Q: What does r²SCAN give for solute O at the asymmetric Σ75 (3 -4 0)/(2 -11 10) interface between two CsCl-type NiAl grains misoriented by 52.2° (lowest arrangement found, 3.25 solute atoms per nm²) (remark: not checked against measurements; a lower structure may exist; may depend on the cell's size)?
A: The mean energy change per solute atom on segregation from its lowest-energy site in bulk NiAl (negative if trapped) is -2.75 eV.